DFT results

crystal  space group  case  method  remark  result
ScAg2GaS4  I-4, tetragonal  -  r2SCANh  -  calculated maximum gap around the Fermi energy 2.819 eV; calculated HOMO-LUMO energy gap ΔEHL 2.819 eV
CaYZn4  Immm, orthorhombic  point defect V_Y^×, 24-atom cell, from the pure elements  GGA-PBEsol  -  ΔEf 3.12 eV
ScNiZn3  Pm-3m, cubic  point defect Zn_Ni^×, 30-atom cell  GGA-PBEsol  -  density of states within about 0.4 eV of the Fermi energy 0.472 states/eV per atom
pyrochlore Er2Sn2O7  -  point defect N_O (next to 4 Er), 1 in 28  HSE  -  calculated maximum gap around the Fermi energy 3.294 eV; calculated HOMO-LUMO energy gap ΔEHL 0.000 eV; total spin magnetic moment of the cell 25 μB; maximum local spin moment 2.971 μB
Sc2ZrIn  I4/mmm, tetragonal  -  MACE-MPA-0 (machine-learned potential)  -  heat of formation -0.23 eV per atom
Ag9Cu(101)  P4/mmm, tetragonal  11.3 Å film  HSE  doubtful: it includes the strain energy of another functional's geometry  surface energy σ 0.93 J/m²
SrAg4Ge2(100)  Cmmm, orthorhombic  4.4 Å film  HISS  doubtful: it includes the strain energy of another functional's geometry  surface energy σ 0.89 J/m²
LaZrCu  Cmcm  (001) surface, 4.9 Å film  SOGGA  doubtful: it includes the strain energy of another functional's geometry  surface energy σ 1.28 J/m²
Hg3Zn5S8  Pm, monoclinic  point defect V_Hg^× (site 1 of 3), 32-atom cell, from the pure elements  r²SCAN  -  ΔEf 2.69 eV
SnGeSe2  P3m1, trigonal  point defect Ge_Sn^× (site 2 of 3), 36-atom cell, from the pure elements  PET-MAD-S 1.6 (machine-learned potential)  -  ΔEf 0.47 eV
Nb3TiC2Ge2(11-20)  P3m1, trigonal  7.9 Å film  r2SCAN+SOC  -  workfunction 3.94 eV
Co2PdNi(11-20)  P-6m2, hexagonal  3.8 Å film  HISS  doubtful: the cells may be in different spin or electronic states, so their differences needn't come from the stated change  magnetic moment per atom 1.34 Bohr magnetons per atom
Pd2PtGe2(100)  Cmc2_1, orthorhombic  3.8 Å film  HSE  -  calculated bandgap 0.00 eV
Pb2SSe(101)  I4_1/amd, tetragonal  10.7 Å film  GGA-PBEsol  -  VBM depth below vacuum 4.49 eV
ZrTaAlC  P6_3mc, hexagonal  point defect O_C, 25% O  HSE  -  density of states within about 0.4 eV of the Fermi energy 0.251 states/eV per atom
Co2Al3(10-11)  R-3m, rhombohedral  9.4 Å film  MS-B86bl  -  density of states within about 0.2 eV of the Fermi energy 0.443 states/eV per atom; spin polarisation near the Fermi level 7.20 %; maximum local spin moment 1.726 μB